Computed values

SrCr2O5 (space group P21/m), on the lattice of SrV2O5 / HSE06 (remark: doubtful) / maximum local spin moment: 1.664 μ_B
rhombohedral AgHoO2 (space group R-3m), on the lattice of NaHoO2 / LDA / maximum local spin moment: 3.807 μ_B
rhombohedral NiCo2HfO6 (space group R3), +2.4% biaxial strain in the (0001) plane, other dimensions held / r²SCAN / maximum local spin moment: 2.808 μ_B / E(ε) − E(0): 16.86 meV per atom / half-trace of the in-plane stress tensor (compression negative): 10.68 GPa
Ba2UNiO6 (space group Fm-3m) / PBEsol+U / maximum local spin moment: 1.654 μ_B
rhombohedral CdMoF6 (space group R-3) / AK13 / maximum local spin moment: 1.845 μ_B
UPdSb (space group P63/mmc) / PBEsol+SOC / maximum local spin moment: 2.031 μ_B / maximum absolute site-resolved orbital moment m_orb: 0.811 μ_B
perovskite KNiF3 (space group Pm-3m) / PBEsol+U / maximum local spin moment: 1.745 μ_B; vs observed: ordered moment = 2.2 μB (cubic, for Ni, 4.2 K)
triclinic V3Se4 (space group P-1), +1.5% uniaxial strain along [001] / r²SCAN (remark: doubtful: it relaxed to a cell whose proportions differ from the given one's by over 8%) / maximum local spin moment: 2.369 μ_B / E(ε) − E(0): 1.298 meV per atom / uniaxial stress (tension positive): 1.492 GPa